Calculated properties

crystal	symmetry	method	volume-normalised absorption cross-section of a small spherical particle in water over 400–700 nm [μm²/μm³]	volume-normalised absorption cross-section of a small spherical particle in water over 700–1350 nm [μm²/μm³]
Ba4InNb3O12	Im-3m	DFT-r2SCAN	1.1	13